First-principles data

formula & system & functional & remark & result \\
\hline
clean strained-Si (001) surface (2×1, +3.0% in-plane strain) & reaction SiH2Cl2(g) → SiHCl2* + H* (dissociative adsorption) at the two atoms of one dimer (bare Si and bare Si), 2.51 nm² supercell & transition-state theory on r2SCAN+rVV10 & this method missed its lab check on barriers & log10 of the surface reaction rate constant in s⁻¹, starting from the adsorbed state, at 800 °C 10.9; log10 of the surface reaction rate constant in s⁻¹, starting from the adsorbed state, at 1000 °C 11.0 \\
Si0.5Ge0.5(100)-(2×1) with its dimer atoms each bearing one Cl & etch step (*Si)SiCl3 + Cl(g) → *Si• + SiCl4(g) (Cl• breaking the last Si-Si back bond; once the site has reacted with 2 Cl2), 1.22 nm² supercell & transition-state theory on RPBE//r2SCAN+rVV10 & r2SCAN+rVV10 missed its lab check on barriers; includes the strain of a crowded layer; one random arrangement of the alloy; semilocal DFT tends to lower or remove radicals' barriers & log10 of the surface reaction rate constant in s⁻¹ at 25 °C, from the adsorbed state 2.9; log10 of the surface reaction rate constant in s⁻¹ at 250 °C, from the adsorbed state 6.9 \\